monoclinic Mg₅Al₂ (C2/m) | r2SCAN | volume per atom: 20.4 Å^3/atom